Simulation summary

Calculations on the reaction W(CO)6(g) + 4 SiH3Cl(g) → WSi2(s) + 2 SiCl2(g) + 6 CO(g) + 6 H2(g) with ωB97M(2) with measured sublimation enthalpies and rev-vdW-DF2's formation energy of the solid (remark: the same calculation in ωB97M-V missed its lab check) yield a 298 K reaction enthalpy of 5.00 eV.

With ωB97M-V//ωB97X-D3(BJ), we obtain for gaseous SiCl(thf) (name: chloro(tetrahydrofuran)silicon) (remark: not checked against measurements) an adiabatic electron affinity (anion is a weakly bound complex of fragments) of 0.64 eV.

With RPBE//rev-vdW-DF2, we obtain for the reaction Ru(CH2CHCHCH2)(PhEt)(g) + 5 H2(g) → Ru(s) + PhEt(g) + 4 CH4(g) (PhEt: ethylbenzene) (remark: this method missed its lab check, putting depositions too far uphill) an electronic energy change of the reaction, ΔE of -6.14 eV, a Δ<sub>r</sub>G at 200 °C, p<sub>i</sub> = 1 bar for every gas of -5.21 eV, a Δ<sub>r</sub>G at 300 °C, p<sub>i</sub> = 1 bar for every gas of -5.17 eV and a Δ<sub>r</sub>G at 400 °C, p<sub>i</sub> = 1 bar for every gas of -5.10 eV.

With rev-vdW-DF2//r²SCAN+rVV10, we obtain for the reaction imidazole → N2C3H3* + H* (by N-H scission) on amorphous HfO<sub>2</sub> with 6.7 OH/nm² (simulation cell cross-section 1.19 nm²) (remark: not checked against measurements; one patch of a glass that a learned potential made) a final-state energy with products adsorbed, relative to reactants at infinite separation of -0.68 eV.

Calculations on Al vacancy in RuAl (space group Pm-3m) with r²SCAN (remark: this method missed its lab check on diffusion in compounds; its lowest form is Ru vacancy plus Ru on Al's site; uses lower magnetic states in which it wasn't relaxed) yield an E<sub>f</sub>,eff (300 °C, stoichiometric composition) of 2.51 eV.

With a collision-limit estimate on PBE0-D3(BJ), we obtain for the gas-phase reaction La(SiMe3)Cl2 → LaCl2 + SiMe3 (remark: not checked against measurements) a maximum possible log10 k∞ at 200 °C, k∞ in s⁻¹ of -5.7, a maximum possible log10 k∞ at 300 °C, k∞ in s⁻¹ of -1.4 and a maximum possible log10 k∞ at 400 °C, k∞ in s⁻¹ of 1.6.

Calculations on an O atom (bonded to 2 In and 1 Ga; 3.93 Å from the defect) at interstitial H (charge -1; as H on metal; nearest metals Ga at 1.6 Å, Zn at 2.0 Å, Ga at 2.6 Å, Zn at 3.1 Å and In at 3.2 Å) in amorphous InGaZnO4 of low density (5.53 g/cm³) with HSE06 on r²SCAN geometries (remark: such values missed their lab check; a learned potential made the glass; usually not the lowest form at this charge) yield a C_Q(¹⁷O) of 5.13 MHz.

With r²SCAN, we obtain for self-trapped holes (a peroxide at charge +2) in amorphous In-Ga-Zn oxide (In:Ga:Zn = 1:1:2) (on atoms within a few Å of an O site at the top of the valence band, originally bonded to Zn at 1.83 Å, Zn at 1.91 Å, Zn at 1.92 Å) (remark: a learned potential made the glass; not checked against measurements, and a related check on crystals missed; one site in one model; the holes would rather be in the valence band) a transition level (2+/0) below E<sub>c</sub> of 1.67 eV and a transition level (2+/0) above E<sub>v</sub> of -0.31 eV.